crystal & case & functional & remark & hydrogen/deuterium rate ratio of the back reaction at 125 °C & hydrogen/deuterium rate ratio of the back reaction at 400 °C \\
\hline
threefold-coordinated Si atom bonded to one Ge, one O and one Si near the interface of SiO$_2$ with Si$_{0.5}$Ge$_{0.5}$(001) pseudomorphically strained to Si & 0.7 Å into the Si0.5Ge0.5 from interface 2, total charge +1, reaction: Si-H → bare Si + H in a nearby bond & r²SCAN + harmonic transition-state theory & one path at one site in one model; the products have a lower arrangement; only H's modes are counted; no tunnelling; the same calculation in HSE06 missed its lab check & 1.6 & 1.5 \\
oxygen vacancy near the a-SiO$_2$/a-InGaZnO$_4$ interface & 2.2 Å into the amorphous InGaZnO4 from interface 2, total charge +1, reaction: H in the O vacancy → the vacancy + H on a nearby anion & r²SCAN + harmonic transition-state theory & one path at one site in one model; the products have a lower arrangement; only H's modes are counted; no tunnelling; not checked against measurements & 5.1 & 2.7 \\
Si dangling bond back-bonded to two Si and one O near the interface of the HfO$_2$/SiO$_2$/Si(001) stack & 0.6 Å into the Si from interface 1, the upper (001) face of Si against SiO2, total charge 0, reaction: Si-H + H2O → Si-OH + H2 & r²SCAN + harmonic transition-state theory & one path at one site in one model; the products have a lower arrangement; only H's modes are counted, with one too many at the saddle; no tunnelling; not checked against measurements & 0.6 & 0.8 \\
oxygen vacancy near the a-Al$_2$O$_3$/a-InGaZn$_4$O$_7$ interface & 5.2 Å into the amorphous Al2O3 from interface 1, total charge +2, reaction: H in the O vacancy + H on a nearby anion → the vacancy + H2 & r²SCAN + harmonic transition-state theory & one path at one site in one model; an end point may not be fully relaxed; may include a change elsewhere in the stack; more than one step, with one saddle converged; the products have a lower arrangement; only H's modes are counted, with one too many at the saddle; no tunnelling; not checked against measurements & 0.9 & 1.0 \\
Si dangling bond back-bonded to two Si and one O near the SiO$_2$/Si(001) interface & 1.2 Å into the Si from interface 1, total charge 0, reaction: Si• + H2O → Si-OH + H & r²SCAN + harmonic transition-state theory & one path at one site in one model; the released atom ends up bonded, not free; an end point may not be fully relaxed; more than one step, with one saddle converged; only H's modes are counted; no tunnelling; not checked against measurements & 2.5 & 1.8 \\
Si$_{0.75}$Ge$_{0.25}$(001)/SiO$_2$ interface with Si$_{0.75}$Ge$_{0.25}$ pseudomorphically strained to Si & Si dangling bond (backed by two Si and one Ge, a centre of the Pb family) near the interface, 0.9 Å into the Si0.75Ge0.25 from interface 1, total charge +1, reaction: Si-H + H on an anion → bare Si + H2 & r²SCAN + harmonic transition-state theory & one path at one site in one model; a lower spin state wasn't relaxed; only H's modes are counted; no tunnelling; the same calculation in HSE06 missed its lab check & 1.9 & 1.9 \\
regular Zn–O bond near the interface between amorphous InGa$_3$Zn$_2$O$_8$ and amorphous HfO$_2$ on top of it & 0.3 Å into the amorphous HfO2 from interface 1, total charge 0, reaction: Zn-O + H2 → Zn-H + H-O & r²SCAN + harmonic transition-state theory & one path at one site in one model; the bonds that change differ from those named; the end differs between HSE06 and r2SCAN; only H's modes are counted; no tunnelling; not checked against measurements & 2.3 & 1.7 \\